Simulation summary

compound & symmetry & system & theory & result \\
\hline
Hf4ZrNbN6 & P3m1 & - & DFT (PBE) & E$_{f}$ -1.64 eV per atom \\
MgSnO$_{2}$ & Pm & at 7.5 GPa & r2SCAN+D3(BJ) & V/N 13.8 A^3/atom \\